Calculated properties

Q: What does ωB97X-D3(BJ) give for the transition state of the gas-phase abstraction Pt(acac)2 + Cl → Pt(CH3C(O)CHC(CH2)O)(acac) + HCl (doublet path; acac: acetylacetonate)?
A: The magnitude of the imaginary frequency is 1090 cm-1, the C-Cl distance (additional bond between the two reactants) is 2.83 Å, the C-Cl Mayer bond order (additional bond between the two reactants) is 0.13, the total Hirshfeld charge on the first reactant's atoms is 0.18 e and the net spin population on the first reactant's atoms is 0.57.

Q: What does r2SCAN on HSE06 geometries give for osmium on the hafnium site (Os<sub>Hf</sub>) in monoclinic hafnium dioxide (space group P2<sub>1</sub>/c, #14) (charge +3, spin 1/2, about C1 symmetry, nucleus: Os with 7 O at 1.83 to 2.16 Å, part of the defect and with the most spin) (remark: transition-metal guests' couplings missed their lab check; the orbital term is left out, and may be large; the isotropic part lacks core polarization; in a test radical the isotropic part was over 25% off the all-electron value)?
A: The axial ¹⁸⁹Os hyperfine coupling b (A∥ = a + 2b) is 71.7 MHz.

Q: What does harmonic transition-state theory on r2SCAN+rVV10//rev-vdW-DF2 give for the dissociation of adsorbed CH<sub>3</sub>CH<sub>2</sub>I into adsorbed CH<sub>2</sub>CH<sub>2</sub>I and H on F-precovered Ir(111) (11.6 F atoms per nm²) (slab area 1.03 × 10⁻¹⁴ cm² per cell) (remark: the same calculation in rev-vdW-DF2 missed its lab check on clean surfaces' barriers; any barrier to entering the layer is left out)?
A: The log10 of the reaction probability per collision from the gas (300 °C, if the layer doesn't block it) is 0.0.

Q: What does HSE06 on r2SCAN geometries give for α-Ga<sub>2</sub>O<sub>3</sub> (R-3c) doped with Ti on 3.12% of the Ga sites (1.3×10²¹ cm⁻³) (periodic array of neutral dopants, undoped r2SCAN lattice, site symmetry 1, no SOC) (remark: not checked against measurements; another form is close in energy, and other methods may prefer it)?
A: The mean energy of the second-lowest minority-spin Ti d level in the conduction band (above the valence band edge) is 7.87 eV, the bottom of the second-lowest minority-spin Ti d level in the conduction band (above the valence band edge) is 7.73 eV, the top of the second-lowest minority-spin Ti d level in the conduction band (above the valence band edge) is 8.05 eV, the filling of the second-lowest minority-spin Ti d level in the conduction band is 0.0 % and the share on Ti of the second-lowest minority-spin Ti d level in the conduction band is 47 %.

Task: estimate the r2SCAN with semicore states result for an O atom (bonded to 3 Ga at 1.85 to 2.05 Å) in amorphous Ga-Zn oxide (Ga:Zn = 5:1) (defect-free, quenched sample 7) (remark: such values missed their lab check; a learned potential made the glass).
Answer: quadrupole coupling C_Q of ¹⁷O 5.89 MHz

Q: What does r2SCAN molecular dynamics give for the recoil ejection of W from the surface of initially bare W(110), then modified (added H: 7.1 per nm²) (kick along the outward normal to the W atom, which has 10 W-W and 3 W-H bonds to the surface and lies 1.07 Å below the highest atom, 0.85 nm² cell at 0 K, one trajectory after a recoil of 11.34 eV)?
A: The gain in potential energy (at 166.67 fs) is 9.79 eV, the gain in potential energy (at 216.58 fs) is 9.88 eV and the gain in potential energy (at 272.83 fs) is 10.16 eV.

Task: estimate the r2SCAN+rVV10 on r2SCAN geometries result for the recoil ejection of HF from the surface of initially clean asymmetric-dimer Ge(100)-p(2×2) with HF added to a coverage of 6.3 × 10¹⁴ cm⁻² (outward-normal kick to the whole HF, not covalently bound to the surface, F topmost, 1.28 nm² surface cell at 0 K) (remark: the same calculation in r2SCAN missed its lab check on differences between elements' cohesive energies).
Answer: frozen-atom removal energy (to take neutral HF far away with every atom frozen) 1.23 eV

Q: What does DD-PBE0 on HSE06 geometries give for O on As's site next to interstitial H in zinc-blende GaAs (space group F-43m) (charge +1, spin 1/2, about Cs symmetry, nucleus: Ga with 1 H at 2.26 Å and 3 As at 2.43 to 2.45 Å, with the most spin) (remark: this charge is never the stable one; the isotropic part lacks core polarization)?
A: The isotropic ⁶⁹Ga hyperfine coupling a is 774 MHz and the axial ⁶⁹Ga hyperfine coupling b (A∥ = a + 2b) is 88.6 MHz.

Task: estimate the RPBE result for a single chromium adatom at a close-packed step of Rh(100) (remark: functionals disagree on its spin).
Answer: energy at the step's foot relative to the terrace -0.390 eV

Task: estimate the r2SCAN+rVV10 result for SiH2I2 adsorbed on fluorinated anatase TiO2(101), with 5.2 terminal F and 5.2 bridging F per nm² (coverage 0.86 per nm², intact) (remark: not checked against measurements; at best metastable, as a reacted form is lower in r2SCAN+rVV10).
Answer: adsorption energy (negative if bound) -0.44 eV

Task: estimate the r²SCAN result for cleavage along the (010) plane of disilicon dinitride oxide (space group Cmc2<sub>1</sub>, #36) (sinoite structure, axes c < b < a, cut between atomic planes 1.37 Å apart, N-terminated on both sides).
Answer: traction (at a rigid opening of 1.4 Å) 20.0 GPa, traction (at a rigid opening of 1.9 Å) 7.58 GPa, traction (at a rigid opening of 2.6 Å) 2.13 GPa and traction (at a rigid opening of 3.6 Å) 0.42 GPa

Task: estimate the LAK on r2SCAN geometries result for a metal with a share of the trapped electrons at an O vacancy holding one H (charge -1; with two electrons trapped on metals) in indium zinc oxide (amorphous, 2 In per 1 Zn) (remark: such values missed their lab check, which had only other elements; a learned potential made the glass; most sites may ionize in a larger cell; some sites aren't minima in HSE06; some sites include a lasting rearrangement of the glass; most sites are probably less stable than at charge +1).
Answer: size of the quadrupole coupling C_Q of ¹¹⁵In (mean over the 16 sites where it's bonded to 4 O) 232 MHz